Calculated properties

At the PBEsol+DMFT level, Ti3HfSSe7 (space group Cm) (on the lattice of Sn3HfSSe7) shows a largest lasting moment of a d shell in the paramagnet of 0.058 μB and a largest instantaneous moment of a d shell of 1.438 μB.
At the PBEsol+DMFT level, TiFe$_{4}$Si$_{3}$ (space group P4/mmm, tetragonal) shows a largest lasting moment of a d shell in the paramagnet of 0.042 μB, a largest instantaneous moment of a d shell of 1.587 μB and a mass enhancement of the quasiparticles of 1.309.
According to PBEsol+DMFT, MnMoCl$_{5}$ (space group C2/c, monoclinic) has a largest lasting moment of a d shell in the paramagnet of 4.844 μB and a largest instantaneous moment of a d shell of 4.860 μB.
According to PBEsol+DMFT, V$_{2}$SnHf$_{2}$Se$_{10}$ (space group P$\bar{3}$m1, trigonal) has a largest lasting moment of a d shell in the paramagnet of 1.255 μB, a largest instantaneous moment of a d shell of 2.108 μB and a mass enhancement of the quasiparticles of 2.152.
At the PBEsol+DMFT level, Al$_{5}$Co$_{4}$W (space group P4/mmm, tetragonal) shows a largest lasting moment of a d shell in the paramagnet of 0.236 μB, a largest instantaneous moment of a d shell of 1.320 μB and a mass enhancement of the quasiparticles of 1.393.
According to PBEsol+DMFT, CrNb$_{5}$N$_{6}$ (space group C2/m, monoclinic) (remark: not the ground state) has a largest lasting moment of a d shell in the paramagnet of 2.544 μB and a largest instantaneous moment of a d shell of 2.832 μB.
According to PBEsol+DMFT, Rh$_{2}$IrSc (space group P4/mmm, tetragonal) has a largest lasting moment of a d shell in the paramagnet of 0.076 μB, a largest instantaneous moment of a d shell of 1.239 μB and a mass enhancement of the quasiparticles of 1.083.
According to PBEsol+DMFT, manganese ditelluride (space group R$\bar{3}$m, rhombohedral) has a largest lasting moment of a d shell in the paramagnet of 3.075 μB and a largest instantaneous moment of a d shell of 3.315 μB.